rhombohedral FeRuTi2O6 in #146
functional: PBE
density: 5.508 g cm⁻³
⟨dNN⟩: 1.957 Å
a-axis lattice constant: 5.036 Å
length of lattice vector c: 14.36 Å
mean distance between the titanium site and the 6 closest atoms: 2.029 Å

Ca2TaSnO6 in P4/mmm, at 2.5 GPa
functional: PET-OMAD-S (machine-learned potential)
V/N: 12.7 A^3/atom